Simulation summary

Formula, Case, Theory, Remark, Result
clean InN(10-10), "reaction Ga(CH3)3(g) → Ga(CH3)2* + CH3* (dissociative adsorption; Ga(CH3)2 goes to the N atom and CH3 to the In atom) at two bonded surface atoms (bare In and bare N), 1.61 nm² cell", RPBE//r²SCAN+rVV10, r2SCAN+rVV10 missed its lab check on barriers, activation barrier relative to the adsorbed state 0.06 eV; transition-state energy relative to the separated reactants -0.37 eV; activation energy of the reverse reaction 0.92 eV
"cerium-doped HfO₂ in the polar Pca2_1 phase, Ce on 25% of cation sites", "stress-free, one quasi-random Hf24Ce8O64 cell, uniform polarization reversal through the tetragonal structure", r²SCAN+rVV10, not checked against measurements; the tetragonal structure is distorted, activation barrier for ferroelectric switching 26.1 meV per formula unit; energy difference between the reversed and initial states at fixed dopant positions -3.7 meV per formula unit; P_sp (half the switching charge along c) 41.4 μC/cm2
gas-phase dissociative ionization e⁻ + i-C3F7I → i-C3F7⁺ + I + 2 e⁻, parent molecule: heptafluoro-2-iodopropane, r²SCAN-D4//ωB97X-D3(BJ), -, thermodynamic threshold energy at 0 K 12.01 eV
interstitial C atom close to the interface between SiO₂ and 4H-SiC(11̄00), "5.7 Å into the amorphous SiO2 from interface 1, bonded to 1 O + 1 Si at charge +2, bonded to 1 O + 2 Si at charge -2", HSE06, one site in one model; one charge is only metastable; includes a wider rearrangement of the stack; this method missed its lab check; includes rebonding, vertical -1 → 0 trap level referenced to the VBM of 4H-SiC 1.44 eV; relaxation energy after the vertical transition from charge -1 to 0 2.05 eV; mass-weighted distortion ΔQ (0/-1) 6.5 amu^½ Å